{"formula": "rutile GeO2(100) surface", "sg": "P42/mnm, no. 136", "case": "11.1 Å slab", "xc": "PBE+D3(BJ)", "ionization energy [eV]": 8.14}